First-principles data

With r2SCAN ΔSCF, we obtain for Be on Ga's site next to a vacancy of O in β-Ga2O3 (space group C2/m) (charge -1, on the O site with 3 Ga at 1.84 to 1.94 Å and the Ga site with 6 O at 1.94 to 2.07 Å, atom: Be with 3 O at 1.58 to 1.61 Å, part of the defect) (remark: such values missed their lab check, which had only other elements) a core-level Be 1s binding-energy shift (relative to Be on Ga's site at charge -1) of 0.61 eV. Calculations on Be on Ga's site next to interstitial H in zinc-blende GaAs (space group F-43m) (charge 0, atom: Be with 3 As at 2.22 to 2.23 Å, part of the defect) with PBEsol ΔSCF on r2SCAN geometries (remark: such values missed their lab check, which had only other elements; one k-point can split like atoms by about 0.3 eV; less sure, as charge may have moved towards the hole) yield a core-level Be 1s binding-energy shift (relative to Be on Ga's site at charge -1) of 0.60 eV. With r2SCAN ΔSCF, we obtain for Be on Ga's site next to In on Ga's site in wurtzite GaN (space group P63mc) (charge -1, atom: Be with 4 N at 1.78 to 1.85 Å, part of the defect) (remark: such values missed their lab check, which had only other elements) a core-level Be 1s binding-energy shift (relative to Be on Ga's site at charge -1) of -0.08 eV. With HSE06 ΔSCF on r2SCAN geometries, we obtain for Be on B's site next to interstitial H in h-BN (space group P63/mmc) (at the measured lattice, charge 0, atom: Be with 3 N at 1.53 to 1.65 Å, part of the defect) (remark: such values missed their lab check, which had only other elements) a core-level Be 1s binding-energy shift (relative to Be on B's site at charge -1) of 2.17 eV.